DFT results

When interstitial B at the coincidence interface of Si-terminated CoSi2(111) with N-terminated wurtzite AlN(000-1) (area per solute 1.10 nm², supercell with 9:13 surface cells, rotation angle 13.9°, in-plane strains in AlN of 0.7% and 0.7%) is calculated with r²SCAN (remark: not checked against measurements; an idealized interface, with no sites tried inside the AlN; it's nearly two separate defects in one place; may depend strongly on the coverage; on the faces it's nearly two separate defects; the conductor would break within itself first; includes a transfer of charge that parted faces wouldn't have), the free-surface segregation energy from its most stable form, which pushes one Co off its site into an interstice, in bulk CoSi2 (negative if bound) (solute on the AlN fracture surface) is -4.75 eV.